Within r2SCAN meta-GGA, intermetallic FePdPt2 (P4/mmm, #123) is found to have a mean interband ε2 from 800 to 2500 nm of 41.
Within r2SCAN meta-GGA, zirconium gallium antimonide (Zr4GaSb) (P4/mcc, #124) is found to have a mean interband ε2 from 800 to 2500 nm of 33.
Within r2SCAN meta-GGA, Cu4Sr2GeP3 (P-4m2, #115) is found to have a mean interband ε2 from 800 to 2500 nm of 28.
intermetallic Sc6RhSn2 (P-62m, #189) was studied in r2SCAN meta-GGA, where its mean interband ε2 from 800 to 2500 nm equals 30.
intermetallic TaNb6W (P4/mmm, #123) was studied in r2SCAN meta-GGA, where its mean interband ε2 from 800 to 2500 nm equals 13.
intermetallic LaY2ScIn4 (R-3m, #166) was studied in r2SCAN meta-GGA, where its mean interband ε2 from 800 to 2500 nm equals 35.
Ti2RuIn (P4/mmm) was studied in r2SCAN meta-GGA, where its mean interband ε2 from 800 to 2500 nm equals 28.
scandium bismuth selenide (Sc2BiSe) (R-3m, #166) was studied in r2SCAN meta-GGA, where its mean interband ε2 from 800 to 2500 nm equals 14.
CoPdAs4 (P2/m) was studied in r2SCAN meta-GGA, where its mean interband ε2 from 800 to 2500 nm equals 18.
lanthanum rhodium gold carbide (La2RhAuC) (P4/mmm, #123) was studied in r2SCAN meta-GGA, where its mean interband ε2 from 800 to 2500 nm equals 21.
intermetallic MgRu5Al6 (Immm, #71) was studied in r2SCAN meta-GGA, where its mean interband ε2 from 800 to 2500 nm equals 24.
tantalum gallium nitride (Ta10Ga6N) (P-31m, #162) was studied in r2SCAN meta-GGA, where its mean interband ε2 from 800 to 2500 nm equals 34.
Pd3Sr2AsP2 (Immm, #71) was studied in r2SCAN meta-GGA, where its mean interband ε2 from 800 to 2500 nm equals 21.
Within r2SCAN meta-GGA, Hf3Ti4TaN8 (R-3m) is found to have a mean interband ε2 from 800 to 2500 nm of 14.
Within r2SCAN meta-GGA, intermetallic BaRh2Sn (P63/mmc, #194) is found to have a mean interband ε2 from 800 to 2500 nm of 25.
Within r2SCAN meta-GGA, titanium niobium nitride (Ti2NbN) (R-3m, #166) is found to have a mean interband ε2 from 800 to 2500 nm of 43.